With PBEsol, we obtain for HgCd2SSe2 in P-3m1, No. 164 a density of states within about 0.2 eV of the Fermi level of 0.380 states/eV per atom. With SG4, we obtain for IrV7 in I4/mmm, No. 139 a density of states within about 0.2 eV of the Fermi level of 0.898 states/eV per atom. Calculations on Mn4YBaP4 in P4/mmm, No. 123 (at 3 GPa) with PBEsol+SOC yield a density of states within about 0.2 eV of the Fermi level of 0.744 states/eV per atom, a largest spin moment on one atom of 1.318 μB and a largest orbital moment on one atom, in size of 0.014 μB. Calculations on Ni3Pd3Fe2 in Pmmm, No. 47 (-3% equibiaxial strain in (001)) with vdW-DF yield a density of states within about 0.2 eV of the Fermi level of 0.795 states/eV per atom, a spin polarisation near the Fermi level of -61.88 % and a largest spin moment on one atom of 3.090 μB.